Computed values

Sn2ScKO6 (Pmm2) (+0.75% equibiaxial strain in (010)) was studied in DFT-PBE, where its electron band mass equals 0.29 mₑ. Within DFT-PBEsol, TlSbTi2O6 (Amm2) (remark: doubtful) is found to have an electron band mass of 1.43 mₑ. SnZnO2 (P4mm) was studied in DFT-PBEsol (remark: doubtful), where its electron band mass equals 0.32 mₑ. Within DFT-PBEsol, PbMgS2 (R3m) is found to have an electron band mass of 0.53 mₑ.